DFT results

1. Sn₂Se₃(101̄1) surface (space group #167), 5.8 Å film: r2SCAN (remark: doubtful: it includes the strain energy of another functional's geometry) surface energy σ 0.18 J/m²
2. fluorite PaO₂(110) surface, 9.5 Å film: r2SCAN+SOC WF 2.15 eV
3. Pt5Ag (space group P4/mmm), (110) surface, 5.9 Å film: MS-PBEl WF 5.36 eV
4. TiAg₂ (space group #129): PET-OMat-S (machine-learned potential) mean atomic volume 17.6 Å³/atom
5. BiIn₃S₆ (space group #11): PBEsol direction-averaged hole mass m_h (harmonic mean) 2.228 mₑ, arithmetic mean of the Voigt and Reuss shear moduli 19.00 GPa, Hill Young's modulus E_H 47.37 GPa, polycrystalline Poisson's ratio ν (Hill average) 0.247, polycrystalline longitudinal sound velocity 3.238 km/s
6. TiMnRh2 (space group P4/mmm), (110) surface, 6.5 Å film: PBEsol WF 4.63 eV
7. VNi₂Si₃ (space group #115), Mo at the vanadium position, 1 in 4: PET-OMat-S (machine-learned potential) substitutional energy 1.00 eV
8. Sc5GeS5, (100) film, about 11 Å thick (on the ordered crystal's own axes), with Y for the outermost Sc: LDA computed energy gap 0.00 eV
9. NaCl-type USb(001) surface, 9.1 Å film: PBEsol+SOC electronic DOS in a window of about ±0.2 eV centered on the Fermi energy 3.055 states/eV per atom, largest local spin magnetic moment μ_spin 2.071 μB, maximum on-site orbital magnetic moment (absolute value) 3.199 μB
10. HoBi2O4Cl (space group P4/mmm), Sc substituting for Ho, 1 in 4: PBEsol total spin magnetic moment of the cell 12 μB, largest local spin magnetic moment μ_spin 3.877 μB
11. PdNiGa (space group #129), Fe at the Pd position, 1 in 8: r2SCAN a 3.542 Å, lattice constant c 6.381 Å, average of the 13 shortest interatomic distances from the doping site 2.821 Å, ΔV_atom/V_atom -0.137 %
12. SrCaPb₂Te₄ (space group #10), Sn at the Pb position (site 1 of 2), 1 in 8: HSE06 computed largest eigenvalue gap in the neighborhood of the Fermi level 1.975 eV, computed energy gap between occupied and unoccupied states 1.975 eV